Calculated properties

HSE12s predicts that the (100) surface of Y2Rh2Zn (C2/c) (19.1 Å film) has a work function of 3.30 eV.
r2SCAN gives the (110) surface plane of Pt2NiAg intermetallic (P4/mmm, #123) (7.7 Å film) a work function of 5.00 eV.
r2SCAN gives the (100) surface of SrPt2GaGe (P4/nmm) (8.6 Å film) a work function of 3.62 eV.
HSE06 predicts that the (11-20) surface plane of BaIrIn2 intermetallic (R3m, #160) (9.3 Å film) has a work function of 3.25 eV.